Computed values

* Mo4SSe7 [P3m1], biaxially strained by -0.8% in the (0001) plane: GFN1-xTB (tight binding) (remark: doubtful: it relaxed to a cell whose proportions differ from the given one's by over 8%) conduction-band effective mass 0.91 m_0
* InAlO3 [C2/m]: PBEsol conduction-band effective mass 0.26 m_0
* SnGe4SeTe4 [R3m], biaxially strained by +2.4% in the (0001) plane: rVV10 (remark: doubtful) conduction-band effective mass 0.28 m_0
* HfZrO4 [Pmmn]: vdW-DF-cx conduction-band effective mass 0.91 m_0
* BiYO3 [Pmm2]: PBE (remark: doubtful) conduction-band effective mass 0.95 m_0
* HfGeO4 [Cmmm]: TASK conduction-band effective mass 0.39 m_0
* GeZn6O7 [C2/m]: PBE conduction-band effective mass 0.33 m_0
* PbZrO2Se [P4/mmm], at 10 GPa: LDA conduction-band effective mass 0.13 m_0